* RhWTi2, thin film exposing the (110) face, approximately 9 Å thick: HSE06 density of states within about 0.2 eV of the Fermi level 0.709 states/eV per atom
* PtLaMg2 in Cmcm, No. 63: HSE06 density of states within about 0.2 eV of the Fermi level 0.456 states/eV per atom
* Ir2Nb(001) slab in I4_1/amd, No. 141, slab thickness = 18.0 Å: r2SCAN density of states within about 0.2 eV of the Fermi level 0.572 states/eV per atom
* Nb2Si in I4/mcm: TASK density of states within about 0.2 eV of the Fermi level 0.607 states/eV per atom